Formula & Symmetry & System & Functional & Mean radial displacement of the defect's first coordination shell (positive outward) [Å] & Maximum host-atom displacement [Å] \\
\hline
Ti8C2N3 & C2/m & neutral titanium vacancy (next to 1 C and 3 N), 26-atom cell & DFT-r2SCAN & 0.073 & 0.095 \\